According to SevenNet-l3i5 (machine-learned potential), GaIn2ScO6 (space group R3, No. 146) ((0001) in-plane biaxial strain of -2.4%) has a lowest optical phonon at the zone centre (negative if imaginary) of 132.3 cm⁻¹.